Calculated properties

DFT-r2SCAN predicts that zirconium monoboride [No. 62] has an energy of formation of -0.7 eV per atom.
DFT-r2SCAN predicts that Mn7Fe [No. 225] has an energy of formation of 0.1 eV per atom.
DFT (LDA) gives Co2AlSi2 [No. 164] an energy of formation of -0.7 eV per atom.
r2SCAN+rVV10 gives CaIn2Se4 [No. 66] an energy of formation of -1.1 eV per atom.
r2SCAN+rVV10 gives palmierite-type strontium orthovanadate an energy of formation of -3.2 eV per atom.
DFT-r2SCAN gives KLuO2 [No. 166] an energy of formation of -3.0 eV per atom.
DFT-r2SCAN gives Hf3C2Cl2 [No. 166] (no spin) an energy of formation of -1.5 eV per atom.
DFT-r2SCAN gives Zr3InC2 [No. 194] an energy of formation of -0.9 eV per atom.
r2SCAN+rVV10 gives TlNdS2 [R-3m] an energy of formation of -1.7 eV per atom.
DFT-r2SCAN gives SmCu4Be [No. 187] an energy of formation of -0.1 eV per atom.
DFT-HSE06 gives In2V2O7 [No. 227] an energy of formation of -2.1 eV per atom.
r2SCAN+rVV10 predicts that silver(II) chloride [No. 12] has an energy of formation of -0.6 eV per atom.
DFT-r2SCAN gives Sr3Nb4O12 [No. 204] an energy of formation of -3.1 eV per atom.
r2SCAN+rVV10 gives CsDyCdSe3 [Cmcm] an energy of formation of -1.6 eV per atom.
DFT-r2SCAN gives Sr2CrTaO6 [No. 225] an energy of formation of -3.2 eV per atom.
DFT-r2SCAN predicts that Fe31Pd32P [No. 139] has an energy of formation of -0.1 eV per atom.
DFT-r2SCAN predicts that Mg2ZrO4 [Imma] has an energy of formation of -3.2 eV per atom.
DFT-r2SCAN predicts that beta-uranium disilicide [No. 191] (no spin) has an energy of formation of -0.3 eV per atom. As measured, USi2 (phase not stated) has a formation enthalpy of -31.1 kcal/mol (298 K).
r2SCAN+rVV10 gives Cs3OI [No. 194] an energy of formation of -1.5 eV per atom.
DFT-r2SCAN predicts that Sr4Zr4O11 [No. 6] has an energy of formation of -3.4 eV per atom.
DFT-r2SCAN gives Lu7Ta8SbO32 [No. 5] an energy of formation of -3.4 eV per atom.
DFT-HSE06 gives Ni2NbBO6 [No. 62] an energy of formation of -2.2 eV per atom.
DFT-r2SCAN gives Th3AsN3 [No. 160] an energy of formation of -1.8 eV per atom.
DFT-r2SCAN predicts that ordered Sc0.5Al0.5N [No. 26] has an energy of formation of -1.7 eV per atom.